DFT results

Compound	Method	Result
CoCl₂(g) + (CH₃)₃CNH₂(g) → Co((CH₃)₃CNH)Cl(g) + HCl(g)	ωB97X-D3(BJ)	Co-Cl distance (reacting bond in the first reactant) 2.09 Å; Co-Cl Mayer bond order (reacting bond in the first reactant) 1.13; Hirshfeld charge on the Co in the first reactant 0.44 e; H-N distance (reacting bond in the second reactant) 1.02 Å; H-N Mayer bond order (reacting bond in the second reactant) 0.99
vapor-phase ligand metathesis of CoCl₂ with Al(C₂H₅)₃ giving Co(C₂H₅)Cl and Al(C₂H₅)₂Cl	ωB97X-D3(BJ)	Co-Cl distance (reacting bond in the first reactant) 2.09 Å; Co-Cl Mayer bond order (reacting bond in the first reactant) 1.13; Hirshfeld charge on the Co in the first reactant 0.44 e; Al-C distance (reacting bond in the second reactant) 1.96 Å; Al-C Mayer bond order (reacting bond in the second reactant) 1.03; Hirshfeld charge on the Al in the second reactant 0.57 e